GGA-PBEsol gives IrRuSi$_{2}$Sr (I$\bar{4}$m2) a D(E) averaged from about 0.2 eV below to about 0.2 eV above E$_{F}$ of 0.450 states/eV per atom, a Voigt–Reuss–Hill shear modulus of 80.93 GPa, a modulus of elasticity (Hill average) of 195.4 GPa, a C$_{11}$ of 251.3 GPa, a C$_{12}$ of 97.50 GPa and a C$_{13}$ of 58.83 GPa.
GGA-PBEsol predicts that Co3CuNbTa (R3m) (+3% equibiaxial strain in (0001)) has a D(E) averaged from about 0.2 eV below to about 0.2 eV above E$_{F}$ of 1.131 states/eV per atom, a strain-induced change in total energy of 29.48 meV/atom and a ⟨σ$_{∥}$⟩ (tension positive) of 12.09 GPa.
GGA-PBEsol gives AlTa$_{2}$ (Fmmm) a D(E) averaged from about 0.2 eV below to about 0.2 eV above E$_{F}$ of 0.685 states/eV per atom, an avg. Fermi velocity v$_{F}$ of 4.411 10⁵ m/s, a direction-averaged ω$_{p}$ of 5.302 eV and an orientationally averaged ρλ figure of merit of 10.30 10⁻¹⁶ Ω m².
GGA-PBEsol predicts that Cu$_{2}$HgSe$_{2}$SnTe$_{2}$ (Fmm2) has a D(E) averaged from about 0.2 eV below to about 0.2 eV above E$_{F}$ of 0.107 states/eV per atom.
MS-PBEl predicts that Ge (Cmcm) has a D(E) averaged from about 0.2 eV below to about 0.2 eV above E$_{F}$ of 0.442 states/eV per atom and an avg. Fermi velocity v$_{F}$ of 14.16 10⁵ m/s.
HSE gives AlCLa$_{2}$Sr (P4/mmm) (using the SrLa$_{2}$AlO cell parameters) a D(E) averaged from about 0.2 eV below to about 0.2 eV above E$_{F}$ of 0.849 states/eV per atom.
GGA-PBEsol gives NbO (Pm$\bar{3}$m) ((110) in-plane biaxial strain of +2%) a D(E) averaged from about 0.2 eV below to about 0.2 eV above E$_{F}$ of 0.402 states/eV per atom, a strain-induced change in total energy of 14.56 meV/atom and a ⟨σ$_{∥}$⟩ (tension positive) of 9.282 GPa.
r²SCAN+rVV10+SOC gives B$_{2}$NiY (Amm2) (at 4 gigapascals) a D(E) averaged from about 0.2 eV below to about 0.2 eV above E$_{F}$ of 0.582 states/eV per atom and an avg. Fermi velocity v$_{F}$ of 2.818 10⁵ m/s.
r²SCAN predicts that B82-Zr2Al (P63/mmc) has a D(E) averaged from about 0.2 eV below to about 0.2 eV above E$_{F}$ of 0.855 states/eV per atom.
GGA-PBEsol predicts that IrLa (Cmcm) has a D(E) averaged from about 0.2 eV below to about 0.2 eV above E$_{F}$ of 0.305 states/eV per atom, an avg. Fermi velocity v$_{F}$ of 3.112 10⁵ m/s, a direction-averaged ω$_{p}$ of 2.280 eV and an orientationally averaged ρλ figure of merit of 49.79 10⁻¹⁶ Ω m².
HSE gives Ag$_{2}$InLu (Fm$\bar{3}$m) a D(E) averaged from about 0.2 eV below to about 0.2 eV above E$_{F}$ of 0.257 states/eV per atom and an avg. Fermi velocity v$_{F}$ of 9.493 10⁵ m/s.
SCAN predicts that MoB3 (R-3m) has a D(E) averaged from about 0.2 eV below to about 0.2 eV above E$_{F}$ of 0.105 states/eV per atom.
GGA-PBEsol predicts that anti-CdI2-type OTi$_{2}$ (P$\bar{3}$m1) has a D(E) averaged from about 0.2 eV below to about 0.2 eV above E$_{F}$ of 0.364 states/eV per atom and an avg. Fermi velocity v$_{F}$ of 3.690 10⁵ m/s.
HISS predicts that CuPtZn$_{2}$ (Cmmm) has a D(E) averaged from about 0.2 eV below to about 0.2 eV above E$_{F}$ of 0.254 states/eV per atom and an avg. Fermi velocity v$_{F}$ of 10.27 10⁵ m/s.
HSE predicts that D022 Al$_{3}$Nb has a D(E) averaged from about 0.2 eV below to about 0.2 eV above E$_{F}$ of 0.118 states/eV per atom.
GGA-PBEsol gives InMg$_{5}$Pd (P4/mmm) a D(E) averaged from about 0.2 eV below to about 0.2 eV above E$_{F}$ of 0.336 states/eV per atom.
TM predicts that Y3PdAg2 (P4/mmm) has a D(E) averaged from about 0.2 eV below to about 0.2 eV above E$_{F}$ of 0.731 states/eV per atom.
r²SCAN predicts that Rh$_{3}$Ta (P6$_{3}$/mmc) has a D(E) averaged from about 0.2 eV below to about 0.2 eV above E$_{F}$ of 0.631 states/eV per atom.
HSEsol predicts that AgSiY (P6$_{3}$mc) (using the YAgGe cell parameters) has a D(E) averaged from about 0.2 eV below to about 0.2 eV above E$_{F}$ of 0.101 states/eV per atom.
LDA+SOC predicts that CdGaIrRh (F$\bar{4}$3m) has a D(E) averaged from about 0.2 eV below to about 0.2 eV above E$_{F}$ of 0.311 states/eV per atom and an avg. Fermi velocity v$_{F}$ of 7.001 10⁵ m/s.
LDA gives L10 NiFe (P4/mmm) (+1% biaxial strain in the (110) plane) a D(E) averaged from about 0.2 eV below to about 0.2 eV above E$_{F}$ of 0.604 states/eV per atom, an avg. Fermi velocity v$_{F}$ of 4.692 10⁵ m/s, a spin polarization near the Fermi level of -39.22 %, a largest single-site spin moment (m$_{max}$) of 2.661 μ_B, a strain-induced change in total energy of 1.722 meV/atom and a ⟨σ$_{∥}$⟩ (tension positive) of 2.341 GPa. Experiment gives unstrained Fe0.5Ni0.5 (alloy, Fm-3m) an ordered moment of 2.54 μB (single crystal, for Fe, 300 K, disordered, neutron scattering).
HSE gives Pt5In (P-62m) (-1.6% biaxial strain in the (0001) plane) a D(E) averaged from about 0.2 eV below to about 0.2 eV above E$_{F}$ of 0.662 states/eV per atom, a strain-induced change in total energy of 9.182 meV/atom and a ⟨σ$_{∥}$⟩ (tension positive) of -6.470 GPa.
r²SCAN gives BaCaCu (P4/nmm) (using the BaCaZn cell parameters) a D(E) averaged from about 0.2 eV below to about 0.2 eV above E$_{F}$ of 0.951 states/eV per atom, a direction-averaged ω$_{p}$ of 3.478 eV, an intraband plasma energy for polarisation parallel to the basal plane of 3.557 eV, an ω$_{p}$ ∥ c of 3.313 eV, an orientationally averaged ρλ figure of merit of 18.75 10⁻¹⁶ Ω m² and a ρ$_{0λ}$ within the basal plane of 17.14 10⁻¹⁶ Ω m².
r²SCAN+SOC gives InSc$_{2}$Zn (P4/mmm) a D(E) averaged from about 0.2 eV below to about 0.2 eV above E$_{F}$ of 0.671 states/eV per atom and an avg. Fermi velocity v$_{F}$ of 3.140 10⁵ m/s.